First-principles data

crystal, case, theory, remark, result
breaking of the Si-N bond by F⁻(aq) in silicon nitride modeled as the cluster Si(NH2)3-NHSi(NH2)3, "3 additional explicit water molecules, 1 M etchant, associative mechanism", ωB97M-V/SMD//B3LYP-D4, this method missed its lab check, "Gibbs energy change ΔG for forming the prereaction complex from the separated reactants at 25 °C 29.5 kJ/mol; Gibbs free energy of the first transition state (Si-F bond formation) relative to the separated reactants at 25 °C 70.2 kJ/mol; Gibbs free energy of the first intermediate (adduct) relative to the separated reactants at 25 °C 49.4 kJ/mol; relative Gibbs energy of TS2 (hydrogen transfer, 25 °C, separated reactants as zero) 77.5 kJ/mol; G_rel of intermediate 2 (adduct, 25 °C, reference: reactants at infinite separation) 65.0 kJ/mol; Gibbs free energy change from the isolated reactants to transition state 3 (silicon–nitrogen bond scission) at 25 °C 72.8 kJ/mol"
breaking of the germanium–germanium bond in Ge(SiH3)2(OH)-GeH3 (a molecular model of SiGe) by reaction with liquid water, "pure water, 3 explicit water molecules added, via the associative pathway", r2SCAN-D4/SMD//B3LYP-D4, this method missed its lab check, "Gibbs energy change ΔG for forming the prereaction complex from the separated reactants at 25 °C 12.1 kJ/mol; Gibbs free energy of the first intermediate (adduct) relative to the separated reactants at 25 °C 116.3 kJ/mol; Gibbs free energy ΔG at 25 °C of the second transition state, in which the Ge–Ge bond breaks, referenced to infinitely separated reactants 135.9 kJ/mol; ΔG of the second intermediate vs. separated reactants (bond broken, new group bound to the center, 25 °C) 131.0 kJ/mol; Gibbs free energy of intermediate 3 (bond cleaved, new group on the central atom) relative to the separated reactants at 25 °C 124.6 kJ/mol; Gibbs free energy of the product complex relative to the separated reactants at 25 °C 21.7 kJ/mol"
cleavage of the Si–N bond of the silicon nitride cluster model Si(NHSiH3)2F-NHSiH3 by NH3 in aqueous solution, "3 additional explicit water molecules, 1 M etchant, associative mechanism", PBE0-D3(BJ)/SMD//B3LYP-D4, this method missed its lab check, "Gibbs energy change ΔG for forming the prereaction complex from the separated reactants at 25 °C 26.1 kJ/mol; first transition-state free energy with respect to infinitely separated reactants (silicon–oxygen bond formation and hydrogen transfer, 25 °C) 64.5 kJ/mol; Gibbs free energy of the first intermediate (adduct) relative to the separated reactants at 25 °C 26.9 kJ/mol; relative Gibbs energy of TS2 (hydrogen transfer, 25 °C, separated reactants as zero) 40.2 kJ/mol; G_rel of intermediate 2 (adduct, 25 °C, reference: reactants at infinite separation) 19.8 kJ/mol; ΔG‡ for Si-N bond formation via TS3 measured from the separated reactants at 25 °C 83.9 kJ/mol"
cleavage by aqueous HF of the Si-O bond of the Si(OH)2-O unit in cyclic Si(OH)2O(SiH2O) (a model cluster for strained SiO2), "3 additional explicit water molecules, 1 M etchant, associative mechanism", ωB97M-V/C-PCM//B3LYP-D4, this method missed its lab check, Gibbs energy change ΔG for forming the prereaction complex from the separated reactants at 25 °C 16.6 kJ/mol; Gibbs free energy of the first transition state (Si-F bond formation) relative to the separated reactants at 25 °C 33.8 kJ/mol; Gibbs free energy of the intermediate (adduct) relative to the separated reactants at 25 °C -14.2 kJ/mol; Gibbs free energy of the product complex relative to the separated reactants at 25 °C -102.1 kJ/mol
H3O⁺-assisted hydrolysis of Si(CH3)2(OH)–CH3 (a cluster mimicking low-k organosilica) at the Si–C bond in water, "3 extra explicit H2O, [etchant] = 1 M, dissociative mechanism", PBE0-D3(BJ)/SMD//B3LYP-D4, "this method missed its lab check; probably too high, as the hydronium must stay beside the bond", "Gibbs energy change ΔG for forming the prereaction complex from the separated reactants at 25 °C 23.4 kJ/mol; Gibbs energy of the first transition state relative to the separated reactants (Si-C breaks and 2 H transfers, 25 °C) 151.2 kJ/mol; Gibbs energy of the first intermediate relative to the separated reactants (with the bond broken and nothing in its place, 25 °C) 115.0 kJ/mol; second-intermediate free energy ΔG measured from the separate reactants at 25 °C (bond ruptured, nothing bound in its place) 113.0 kJ/mol; Gibbs free energy of the product complex relative to the separated reactants at 25 °C -64.8 kJ/mol"
aqueous cleavage of the Si-Si bond of Si(OH)-Si under the dimer of a nine-atom cage cut from Si(100) and capped with H (a cluster model of silicon) by F⁻, "3 additional explicit water molecules, 1 M etchant, associative mechanism", PBE0-D3(BJ)/SMD//B3LYP-D4, this method missed its lab check, "Gibbs energy change ΔG for forming the prereaction complex from the separated reactants at 25 °C 15.8 kJ/mol; Gibbs free energy of the first transition state (Si-F bond formation) relative to the separated reactants at 25 °C 45.2 kJ/mol; Gibbs free energy of the first intermediate (adduct) relative to the separated reactants at 25 °C 31.7 kJ/mol; Gibbs free energy ΔG at 25 °C of the second transition state, in which the Si–Si bond breaks, referenced to infinitely separated reactants 56.8 kJ/mol; ΔG of the second intermediate vs. separated reactants (bond broken, new group bound to the center, 25 °C) 53.2 kJ/mol; free energy of the H-transfer transition state TS3 relative to the isolated reactants at 25 °C 52.5 kJ/mol"
"attack of HF2⁻, accompanied by NH4⁺, that cleaves the Ge–Si bond of Ge(SiH3)(OH)2-SiH3 (a molecular model of SiGe) in water", "extra explicit H2O: 3, etchant: 1 mol/L, preassociated, mechanism: associative", PBE0-D3(BJ)/SMD//B3LYP-D4, this method missed its lab check, "Gibbs energy change ΔG for forming the prereaction complex from the separated reactants at 25 °C 10.0 kJ/mol; Gibbs free energy of the first transition state (Ge-F bond formation) relative to the separated reactants at 25 °C 46.8 kJ/mol; Gibbs free energy of the first intermediate (adduct) relative to the separated reactants at 25 °C 32.8 kJ/mol; Gibbs energy of the Ge–Si cleavage transition state (TS2) at 25 °C measured from the reactants at infinite separation 130.0 kJ/mol; ΔG of the second intermediate vs. separated reactants (bond broken, new group bound to the center, 25 °C) 128.6 kJ/mol; free energy of the H-transfer transition state TS3 relative to the isolated reactants at 25 °C 127.3 kJ/mol"
cleavage of the Si–H bond in the Si(OSiH3)2(SiH3)–H cluster model of native silicon oxide by OH⁻ in aqueous solution, "3 additional explicit water molecules, 1 M etchant, associative mechanism", ωB97M-V/SMD//B3LYP-D4, this method missed its lab check, "Gibbs energy change ΔG for forming the prereaction complex from the separated reactants at 25 °C 36.0 kJ/mol; first transition-state free energy with respect to infinitely separated reactants (silicon–oxygen bond formation and hydrogen transfer, 25 °C) 37.0 kJ/mol; Gibbs free energy of the intermediate (adduct) relative to the separated reactants at 25 °C -6.6 kJ/mol; relative Gibbs free energy of transition state 2 at 25 °C (Si–H bond cleavage plus 2 H transfers, separated reactants = 0) 28.1 kJ/mol; Gibbs free energy of the product complex relative to the separated reactants at 25 °C -111.7 kJ/mol"
acid hydrolysis of the V–O bond in the V2O5 cluster model VO(OH)2-OVO(OH)2 by aqueous H3O⁺, "hydrolytic pathway, 1 M etchant, 3 added explicit waters", PBE0-D3(BJ)/SMD//B3LYP-D4, "this method missed its lab check; probably too high, as the hydronium must stay beside the bond; includes the metal's uptake of water; the metal may hold too few waters; forms with a further bridge, which can be much lower, were left out", Gibbs energy change ΔG for forming the prereaction complex from the separated reactants at 25 °C 37.6 kJ/mol; ΔG_TS relative to the free reactants for V–O bond scission at 25 °C 72.2 kJ/mol; Gibbs free energy of the product complex relative to the separated reactants at 25 °C 49.2 kJ/mol
OH⁻-mediated Si–N bond scission in the SiBN model cluster Si(NH2)3-NHBH2 in water, "3 additional explicit water molecules, 1 M etchant, associative mechanism", DLPNO-CCSD(T)/CBS//B3LYP-D4 plus ωB97M-V/SMD solvation, this method missed its lab check, "Gibbs energy change ΔG for forming the prereaction complex from the separated reactants at 25 °C 31.6 kJ/mol; first transition-state free energy with respect to infinitely separated reactants (silicon–oxygen bond formation and hydrogen transfer, 25 °C) 72.0 kJ/mol; Gibbs free energy of the intermediate (adduct) relative to the separated reactants at 25 °C 27.5 kJ/mol; ΔG_TS2 (Si-N breaking + H transfer, T = 25 °C, relative to the free reactants) 68.7 kJ/mol; Gibbs free energy of the product complex relative to the separated reactants at 25 °C -37.9 kJ/mol"
HF-mediated Si–O bond hydrolysis in Si(OSiH3)F2–OSiH3 (SiO2 cluster model) in water, "3 additional explicit water molecules, 1 M etchant, associative mechanism", r2SCAN-D4/SMD//B3LYP-D4, this method missed its lab check, "Gibbs energy change ΔG for forming the prereaction complex from the separated reactants at 25 °C 31.3 kJ/mol; Gibbs free energy of the first transition state (Si-O bond formation) relative to the separated reactants at 25 °C 46.6 kJ/mol; Gibbs free energy of the first intermediate (adduct) relative to the separated reactants at 25 °C 33.8 kJ/mol; G(TS2, 2 H transfers) − G(separated reactants) at 25 °C 53.0 kJ/mol; G_rel of intermediate 2 (adduct, 25 °C, reference: reactants at infinite separation) 31.9 kJ/mol; Gibbs free energy of the third intermediate (adduct) relative to the separated reactants at 25 °C 54.6 kJ/mol"
aqueous-phase silicon–oxygen bond cleavage by HF2⁻ in hydrogen silsesquioxane modeled as the SiH2(OH)–OSiH3 cluster, "3 additional explicit water molecules, 1 M etchant, associative mechanism", r2SCAN-D4/SMD//B3LYP-D4, this method missed its lab check, Gibbs energy change ΔG for forming the prereaction complex from the separated reactants at 25 °C 16.5 kJ/mol; Gibbs free energy of the first transition state (Si-F bond formation) relative to the separated reactants at 25 °C 40.1 kJ/mol; Gibbs free energy of the intermediate (adduct) relative to the separated reactants at 25 °C 24.4 kJ/mol; Gibbs free energy of the product complex relative to the separated reactants at 25 °C 1.8 kJ/mol
the aqueous cleavage of the Si-Si bond of SiH(SiH3)(OH)-SiH3 (a cluster model of silicon) by water (helped by H3PO4), "3 further explicit waters, etchant at 1 mol/L, associative path", r2SCAN-D4/SMD//B3LYP-D4, this method missed its lab check, "Gibbs energy change ΔG for forming the prereaction complex from the separated reactants at 25 °C 8.6 kJ/mol; first transition-state free energy with respect to infinitely separated reactants (silicon–oxygen bond formation and hydrogen transfer, 25 °C) 78.4 kJ/mol; Gibbs free energy of the intermediate (adduct) relative to the separated reactants at 25 °C 78.6 kJ/mol; G_rel of TS2 (Si–Si scission + 2 H transfers, 25 °C, zero at isolated reactants) 101.4 kJ/mol; Gibbs free energy of the product complex relative to the separated reactants at 25 °C -63.6 kJ/mol"
H3PO4-induced splitting of Ga(OH)2(H2O)-NHGa(OH)2(H2O) (GaN model cluster) at its Ga–N bond under aqueous conditions, "3 extra explicit H2O, [etchant] = 1 M, incoming ligand coordinates to the metal first", LC-ωPBE-D3(BJ)/SMD//B3LYP-D4, "this method missed its lab check; includes the metal's uptake of water; the metal may hold too few waters; forms with a further bridge, which can be much lower, were left out", "Gibbs energy change ΔG for forming the prereaction complex from the separated reactants at 25 °C -22.5 kJ/mol; Gibbs free energy of the intermediate (bond intact, new non-water ligand on the metal) relative to the separated reactants at 25 °C -51.6 kJ/mol; ΔG_TS2 (Ga-N breaking + H transfer, T = 25 °C, relative to the free reactants) 18.1 kJ/mol; Gibbs free energy of the product complex relative to the separated reactants at 25 °C -55.8 kJ/mol"
hydrolysis of the Si–N bond in the silicon nitride cluster model Si(NHSiH3)(NH2)2-NH2 by water in aqueous solution, "pure water, 3 explicit water molecules added, via the associative pathway", ωB97M-V/C-PCM//B3LYP-D4, this method missed its lab check, "Gibbs energy change ΔG for forming the prereaction complex from the separated reactants at 25 °C 21.6 kJ/mol; Gibbs free energy of the first transition state (Si-O bond formation) relative to the separated reactants at 25 °C 81.0 kJ/mol; Gibbs free energy of the first intermediate (adduct) relative to the separated reactants at 25 °C 4.3 kJ/mol; relative Gibbs energy of TS2 (hydrogen transfer, 25 °C, separated reactants as zero) 26.9 kJ/mol; G_rel of intermediate 2 (adduct, 25 °C, reference: reactants at infinite separation) 11.2 kJ/mol; Gibbs free energy of the third intermediate (adduct) relative to the separated reactants at 25 °C -2.4 kJ/mol"
aqueous cleavage of the Hf-O bond of Hf(OH)3-OZr(OH)3 (a cluster model of doped or mixed HfO2) by F⁻, "3 extra explicit H2O, [etchant] = 1 M, incoming ligand coordinates to the metal first", ωB97M-V/C-PCM//B3LYP-D4, "this method missed its lab check; includes the metal's uptake of water; the metal may hold too few waters; forms with a further bridge, which can be much lower, were left out", "Gibbs energy change ΔG for forming the prereaction complex from the separated reactants at 25 °C -61.5 kJ/mol; Gibbs free energy of the first transition state (Hf-F bond formation) relative to the separated reactants at 25 °C -53.3 kJ/mol; G(first intermediate) − G(separated reactants) at 25 °C (intermediate with the bond intact and a new non-water group on the metal) -144.0 kJ/mol; G(TS2, 2 H transfers) − G(separated reactants) at 25 °C -106.3 kJ/mol; ΔG(IM2) relative to isolated reactants (bond unbroken, new metal-bound group other than H₂O, T = 25 °C) -145.6 kJ/mol; Gibbs free energy change from the isolated reactants to transition state 3 (hafnium–oxygen bond scission) at 25 °C -73.3 kJ/mol"
oxidation of the Si–H bond in the silicon cluster model Si(SiH3)2(OH)–H by HO2⁻ in aqueous solution, "3 additional explicit water molecules, 1 M etchant, stepwise oxidation", ωB97M-V/SMD//B3LYP-D4, this method missed its lab check, "Gibbs energy change ΔG for forming the prereaction complex from the separated reactants at 25 °C -13.0 kJ/mol; Gibbs free energy of the first transition state (Si-O bond formation) relative to the separated reactants at 25 °C 13.9 kJ/mol; Gibbs free energy of the intermediate (adduct) relative to the separated reactants at 25 °C -0.7 kJ/mol; Gibbs energy at 25 °C of the second activated complex (formation of H–O, scission of Si–H and O–O, transfer of hydrogen) taking the separated reactants as zero 49.1 kJ/mol; Gibbs free energy of the product complex relative to the separated reactants at 25 °C -446.5 kJ/mol"
OH⁻-mediated Ga–P bond scission in the GaP model cluster GaCl2(H2O)-PH2 in water, "hydrolytic pathway, 1 M etchant, 3 added explicit waters", LC-ωPBE-D3(BJ)/SMD//B3LYP-D4, this method missed its lab check; includes the metal's uptake of water; the metal may hold too few waters, "Gibbs energy change ΔG for forming the prereaction complex from the separated reactants at 25 °C -62.4 kJ/mol; transition-state free energy relative to infinitely separated reactants at 25 °C (Ga–O bond forms as Ga–P bond breaks, with H transfer) 49.6 kJ/mol; Gibbs free energy of the product complex relative to the separated reactants at 25 °C -67.7 kJ/mol"
reaction in water in which HO2⁻ oxidizes the Si-H bond of Si(GeH3)(SiH3)(OH)-H (a molecular model of SiGe), "3 additional explicit water molecules, 1 M etchant, stepwise oxidation", LC-ωPBE-D3(BJ)/SMD//B3LYP-D4, this method missed its lab check, "Gibbs energy change ΔG for forming the prereaction complex from the separated reactants at 25 °C -12.3 kJ/mol; Gibbs free energy of the first transition state (Si-O bond formation) relative to the separated reactants at 25 °C 22.8 kJ/mol; Gibbs free energy of the intermediate (adduct) relative to the separated reactants at 25 °C 10.4 kJ/mol; Gibbs energy at 25 °C of the second activated complex (formation of H–O, scission of Si–H and O–O, transfer of hydrogen) taking the separated reactants as zero 76.0 kJ/mol; Gibbs free energy of the product complex relative to the separated reactants at 25 °C -448.4 kJ/mol"
aqueous-phase HCl attack that cleaves the Al–O bond of the Al-silicate model cluster Al(OH)2(H2O)-OSi(OH)3, "3 extra explicit H2O, [preassociated etchant] = 1 M, via initial coordination of the entering group to the metal", ωB97M-V/C-PCM//B3LYP-D4, "this method missed its lab check; includes the metal's uptake of water; the metal may hold too few waters; forms with a further bridge, which can be much lower, were left out", "Gibbs energy change ΔG for forming the prereaction complex from the separated reactants at 25 °C -29.9 kJ/mol; Gibbs free energy of the first transition state (Al-Cl bond formation) relative to the separated reactants at 25 °C -27.8 kJ/mol; G(first intermediate) − G(separated reactants) at 25 °C (intermediate with the bond intact and a new non-water group on the metal) -39.3 kJ/mol; relative Gibbs energy of TS2 (hydrogen transfer, 25 °C, separated reactants as zero) -2.9 kJ/mol; ΔG(IM2) relative to isolated reactants (bond unbroken, new metal-bound group other than H₂O, T = 25 °C) -15.0 kJ/mol; Gibbs free energy change from the isolated reactants to transition state 3 (aluminum–oxygen bond scission) at 25 °C 1.4 kJ/mol"
OH⁻ attack in water that opens the Si(OH)2O(SiH2O)2 ring (a cluster mimicking strained SiO2) at the Si–O bond of Si(OH)2-O, "3 additional explicit water molecules, 1 M etchant, associative mechanism", PBE0-D3(BJ)/SMD//B3LYP-D4, this method missed its lab check, Gibbs energy change ΔG for forming the prereaction complex from the separated reactants at 25 °C -18.0 kJ/mol; Gibbs free energy of the first transition state (Si-O bond formation and 2 H transfers) relative to the separated reactants at 25 °C 42.8 kJ/mol; Gibbs free energy of the intermediate (adduct) relative to the separated reactants at 25 °C 6.4 kJ/mol; Gibbs energy of the Si–O cleavage transition state (TS2) at 25 °C measured from the reactants at infinite separation 19.7 kJ/mol; Gibbs free energy of the product complex relative to the separated reactants at 25 °C -32.6 kJ/mol
"aqueous cleavage of the Ga-O bond of Ga(OH)2(H2O)-OSn(OH)3 (a cluster model of an oxide of In, Ga, Zn or Sn, such as IGZO or ITO) by oxalic acid", "3 extra explicit H2O, [etchant] = 1 M, incoming ligand coordinates to the metal first", PBE0-D3(BJ)/SMD//B3LYP-D4, "this method missed its lab check; includes the metal's uptake of water; the metal may hold too few waters; forms with a further bridge, which can be much lower, were left out", "Gibbs energy change ΔG for forming the prereaction complex from the separated reactants at 25 °C -68.3 kJ/mol; Gibbs free energy of the first transition state (Ga-O bond formation) relative to the separated reactants at 25 °C -57.5 kJ/mol; G(first intermediate) − G(separated reactants) at 25 °C (intermediate with the bond intact and a new non-water group on the metal) -72.0 kJ/mol; G_rel(TS2) at 25 °C (Ga–O bond making, isolated reactants = 0) -55.7 kJ/mol; ΔG(IM2) relative to isolated reactants (bond unbroken, new metal-bound group other than H₂O, T = 25 °C) -114.4 kJ/mol; Gibbs free energy change from the isolated reactants to transition state 3 (gallium–oxygen bond scission) at 25 °C -58.8 kJ/mol"
H3O⁺-assisted hydrolysis of SiF3–CH3 (a cluster mimicking low-k organosilica) at the Si–C bond in water, "no further explicit waters, etchant at 1 mol/L, direct path with no adduct", ωB97M-V/SMD//B3LYP-D4, "this method missed its lab check; with so few waters the separated reactants lie too high, so the etchant seems too reactive", "Gibbs energy change ΔG for forming the prereaction complex from the separated reactants at 25 °C 26.4 kJ/mol; Gibbs energy of the transition state relative to the separated reactants (Si-O forms, Si-C breaks and H transfer, 25 °C) 188.6 kJ/mol; Gibbs free energy of the product complex relative to the separated reactants at 25 °C 44.7 kJ/mol"
OH⁻-mediated Si–N bond breaking in the Si(OH)3-NH2 cluster model of silicon nitride in water, "1 further explicit water, etchant at 1 mol/L, associative path", LC-ωPBE-D3(BJ)/SMD//B3LYP-D4, "this method missed its lab check; with so few waters the separated reactants lie too high, so the etchant seems too reactive", "Gibbs energy change ΔG for forming the prereaction complex from the separated reactants at 25 °C -15.3 kJ/mol; first transition-state free energy with respect to infinitely separated reactants (silicon–oxygen bond formation and hydrogen transfer, 25 °C) 34.5 kJ/mol; Gibbs free energy of the first intermediate (adduct) relative to the separated reactants at 25 °C -0.4 kJ/mol; relative Gibbs energy of TS2 (hydrogen transfer, 25 °C, separated reactants as zero) 11.8 kJ/mol; G_rel of intermediate 2 (adduct, 25 °C, reference: reactants at infinite separation) -3.5 kJ/mol; Gibbs free energy of the third intermediate (adduct) relative to the separated reactants at 25 °C -6.5 kJ/mol"
cleavage of the Si–N bond of the silicon nitride cluster model Si(OH)F2-NHSiH3 by HF in aqueous solution, "3 additional explicit water molecules, 1 M etchant, associative mechanism", ωB97M-V/SMD//B3LYP-D4, this method missed its lab check, "Gibbs energy change ΔG for forming the prereaction complex from the separated reactants at 25 °C 21.5 kJ/mol; Gibbs free energy of the first transition state (Si-F bond formation and 2 H transfers) relative to the separated reactants at 25 °C 34.8 kJ/mol; Gibbs free energy of the first intermediate (adduct) relative to the separated reactants at 25 °C 7.3 kJ/mol; relative Gibbs energy of TS2 (hydrogen transfer, 25 °C, separated reactants as zero) 15.1 kJ/mol; G_rel of intermediate 2 (adduct, 25 °C, reference: reactants at infinite separation) -18.0 kJ/mol; Gibbs free energy of the product complex relative to the separated reactants at 25 °C -44.9 kJ/mol"
hydrolysis of the Si–N bond in the silicon nitride cluster model Si(NH2)2(OH)-NH2 by water in aqueous solution, "pure water, 3 explicit water molecules added, via the associative pathway", ωB97M-V/C-PCM//B3LYP-D4, this method missed its lab check, Gibbs energy change ΔG for forming the prereaction complex from the separated reactants at 25 °C 15.7 kJ/mol; Gibbs free energy of the first transition state (Si-O bond formation and 2 H transfers) relative to the separated reactants at 25 °C 70.1 kJ/mol; Gibbs free energy of the intermediate (adduct) relative to the separated reactants at 25 °C -1.5 kJ/mol; Gibbs energy of the Si–N cleavage transition state (TS2) at 25 °C measured from the reactants at infinite separation 0.1 kJ/mol; Gibbs free energy of the product complex relative to the separated reactants at 25 °C -48.2 kJ/mol
aqueous cleavage of the Hf-O bond of Hf(OH)3-OY(OH)2(H2O) (a cluster model of doped or mixed HfO2) by F⁻, "3 extra explicit H2O, [etchant] = 1 M, incoming ligand coordinates to the metal first", ωB97M-V/SMD//B3LYP-D4, "this method missed its lab check; includes the metal's uptake of water; the metal may hold too few waters; forms with a further bridge, which can be much lower, were left out", "Gibbs energy change ΔG for forming the prereaction complex from the separated reactants at 25 °C -60.0 kJ/mol; Gibbs free energy of the first transition state (Hf-F bond formation) relative to the separated reactants at 25 °C -33.7 kJ/mol; Gibbs free energy of the intermediate (bond intact, new non-water ligand on the metal) relative to the separated reactants at 25 °C -107.4 kJ/mol; Gibbs energy of the Hf–O cleavage transition state (TS2) at 25 °C measured from the reactants at infinite separation -48.9 kJ/mol; Gibbs free energy of the product complex relative to the separated reactants at 25 °C -59.1 kJ/mol"
hydrolysis of the Si–O bond in the SiO2 cluster model Si(OH)3-OSiH3 by H2O in aqueous solution, "pure water, 4 explicit water molecules added, via the associative pathway", r2SCAN-D4/SMD//B3LYP-D4, this method missed its lab check, "Gibbs energy change ΔG for forming the prereaction complex from the separated reactants at 25 °C 4.4 kJ/mol; Gibbs free energy of the first transition state (Si-O bond formation and 2 H transfers) relative to the separated reactants at 25 °C 68.7 kJ/mol; Gibbs free energy of the first intermediate (adduct) relative to the separated reactants at 25 °C 66.9 kJ/mol; G_rel of intermediate 2 (adduct, 25 °C, reference: reactants at infinite separation) 69.5 kJ/mol; Gibbs free energy of the product complex relative to the separated reactants at 25 °C 18.7 kJ/mol"
aqueous cleavage of the Si-O bond of Si(OH)2-O in the ring Si(OH)2O(Si(OH)2O)3 (a cluster model of SiO2) by water, "pure water, 3 explicit water molecules added, via the associative pathway", r2SCAN-D4/SMD//B3LYP-D4, this method missed its lab check, "Gibbs energy change ΔG for forming the prereaction complex from the separated reactants at 25 °C -17.7 kJ/mol; Gibbs free energy of the first transition state (Si-O bond formation) relative to the separated reactants at 25 °C 37.7 kJ/mol; Gibbs free energy of the first intermediate (adduct) relative to the separated reactants at 25 °C 31.4 kJ/mol; G_rel of intermediate 2 (adduct, 25 °C, reference: reactants at infinite separation) 57.0 kJ/mol; free energy of the H-transfer transition state TS3 relative to the isolated reactants at 25 °C 61.7 kJ/mol; Gibbs free energy of the third intermediate (adduct) relative to the separated reactants at 25 °C 58.2 kJ/mol"
Si-Si bond breaking by aqueous HF in the presence of acetic acid for silicon modeled as a Si(OH)3-SiH3 cluster, "extra explicit H2O: 3, etchant: 1 mol/L, preassociated, mechanism: associative", ωB97M-V/SMD//B3LYP-D4, this method missed its lab check, Gibbs energy change ΔG for forming the prereaction complex from the separated reactants at 25 °C 16.5 kJ/mol; Gibbs free energy of the first transition state (Si-F bond formation) relative to the separated reactants at 25 °C 52.0 kJ/mol; Gibbs free energy of the intermediate (adduct) relative to the separated reactants at 25 °C 38.9 kJ/mol; G(TS2) − G(separated reactants) for Si–Si cleavage with H transfer at 25 °C 68.1 kJ/mol; Gibbs free energy of the product complex relative to the separated reactants at 25 °C -120.6 kJ/mol
the aqueous oxidation of the Si-Si bond of Si(OH)3-SiH2BH3⁻ (a cluster model of boron-doped silicon) by H2O2, "3 further explicit waters, etchant at 1 mol/L, multistep oxidation", r2SCAN-D4/SMD//B3LYP-D4, this method missed its lab check, "Gibbs energy change ΔG for forming the prereaction complex from the separated reactants at 25 °C 10.8 kJ/mol; Gibbs free energy of the first transition state (Si-O bond formation and 2 H transfers) relative to the separated reactants at 25 °C 74.3 kJ/mol; Gibbs free energy of the intermediate (adduct) relative to the separated reactants at 25 °C 76.2 kJ/mol; Gibbs free energy change from the free reactants to the second transition state (Si–O bond forms as the Si–Si and O–O bonds break, with 2 hydrogen transfers) at 25 °C 71.9 kJ/mol; Gibbs free energy of the product complex relative to the separated reactants at 25 °C -529.2 kJ/mol"
aqueous cleavage of the B-N bond of B(OH)2-NHB(NH2)2 (a cluster model of boron nitride) by HF2⁻, "3 additional explicit water molecules, 1 M etchant, associative mechanism", LC-ωPBE-D3(BJ)/SMD//B3LYP-D4, this method missed its lab check, "Gibbs energy change ΔG for forming the prereaction complex from the separated reactants at 25 °C 29.7 kJ/mol; Gibbs free energy of the first transition state (B-F bond formation) relative to the separated reactants at 25 °C 63.5 kJ/mol; Gibbs free energy of the first intermediate (adduct) relative to the separated reactants at 25 °C 34.9 kJ/mol; G(TS2, 2 H transfers) − G(separated reactants) at 25 °C 57.0 kJ/mol; G_rel of intermediate 2 (adduct, 25 °C, reference: reactants at infinite separation) 9.7 kJ/mol; Gibbs free energy change from the isolated reactants to transition state 3 (boron–nitrogen bond scission) at 25 °C 36.2 kJ/mol"